First-principles data

Compound & Symmetry & System & Functional & Remark & Result \\
\hline
cubic Al₈Fe₅ & I4̄3m & Au dopant on an Al site (AuAl) (12-fold site), substituted fraction x = 1/16 & HSE12 & - & N(E) within ~0.4 eV of EF 0.230 states/eV per atom; near-EF spin polarization 9.05 %; largest atomic spin magnetic moment 2.834 μ_B \\
cubic Sc₆Mg₂C & Fm3̄m & neutral missing Mg atom (VMg), simulation box of 36 atoms & DFT-HSE06 & doubtful: the average over energy may be far from the value at the Fermi level itself, and can even change the other way & N(E) within ~0.4 eV of EF 0.743 states/eV per atom \\
TaCu2Al & P4/mmm & neutral Al-on-Cu antisite, 32-atom cell & HSE03 & - & N(E) within ~0.4 eV of EF 0.362 states/eV per atom \\
rhombohedral InSrB₂O₆ & R3̄ & - & DFT-HSE06 & - & N(E) within ~0.4 eV of EF 0.358 states/eV per atom \\
Sc6SiSe3S2 & C2/m & (010) surface, 11.2 Å film & DFT-HSE06 & - & calculated VBM–CBM gap 0.0 eV \\
orthorhombic Ta₃N₅ & Cmcm & Sn dopant on a Ta site (SnTa) (site 2 of 2), substituted fraction x = 1/18 & vdW-DF2 & doubtful: it includes the strain energy of another functional's geometry & energy of substitution 6.2 eV \\
monoclinic ZrKSe₂F & P2₁/m & - & DFT-r2SCAN & - & formation energy from the elements -2.3 eV per atom \\
Sc5PSe4 & I4/m & (100) surface, 12.8 Å film & DFT-PBEsol & - & electron work function 3.1 eV \\
trigonal AlZnPd₄Zr₂ & P3̄m1 & In dopant on a Pd site (InPd) (next to 4 Pd, 3 Zn and 4 Zr), substituted fraction x = 1/16 & DFT-r2SCAN & - & unit-cell edge length a 4.319 Å; unit-cell parameter c 8.545 Å; average bond length at the dopant site (11 nearest neighbors) 2.871 Å; volume change per atom 1.410 % \\
Pt10CdSbSi2 & I4/mmm & - & HSEsol & - & N(E) within ~0.4 eV of EF 0.204 states/eV per atom; maximum zone-centre vibrational frequency of the computational cell 389.2 cm^-1; ΔH_mix relative to Pt₅CdSi (P4/mmm) and Pt₅SbSi (P4/mmm) -55.16 meV atom⁻¹ \\
rhombohedral AlInAg₆ & R3̄ & - & DFT-r2SCAN & - & unit-cell edge length a 7.675 Å; unit-cell parameter c 8.565 Å; theoretical density 8.996 g/cc; mean nearest-neighbour distance 2.730 Å; shortest interatomic contact 2.710 Å \\
Sr3Pt4Zn4 & I-43m & - & DFT-r2SCAN & - & unit-cell edge length a 7.797 Å \\
Sn8Si7C & P1 & Co substituting for Si (site 7 of 7), 1 in 14 & HSE12s & - & N(E) within ~0.4 eV of EF 0.131 states/eV per atom \\
hexagonal GdCsS₂ & P6₃/mmc & Cl dopant on a S site (ClS), substituted fraction x = 1/16 & DFT-HSE06 & doubtful & total spin magnetic moment of the cell 56.5 μ_B; largest atomic spin magnetic moment 6.894 μ_B \\
orthorhombic Hg₂Al₁₀NbTaTi₂ & Pmm2 & dopants close together & BLYP & - & N(E) within ~0.4 eV of EF 0.515 states/eV per atom \\
monoclinic RhY₂Si₂ & C2/m & (0 1 0) surface, film 4.2 angstroms in thickness & DFT-PBEsol & - & surface formation energy 1.8 J m-2 \\